First-principles data

Compound	Case	Functional	Ground-state Bader charge of Cl [e]
4H-SiC	(H_i–Cl_C) defect complex, 4H polytype, charge +2, on the C site with 4 Si at 1.89 Å, atom: Cl with 4 Si at 2.25 to 2.49 Å, part of the defect	r2SCAN meta-GGA	-0.91